First-principles data

calcium difluoride (CaF2) in No. 225, +6.75% shear strain between [001] and [110]
functional: revPBE
strain energy Es: 4.975 meV per atom
shear stress σs: 1.611 GPa